When Ni on Si's site in 4H-SiC (P63mc) (4H polytype, hexagonal (h) Si site, charge -2, 2 unpaired electrons) is calculated with PBEsol (remark: from a small supercell, whose images affect the defect strongly), the shortest Ni–C distance around Ni (×4) is 1.98 Å.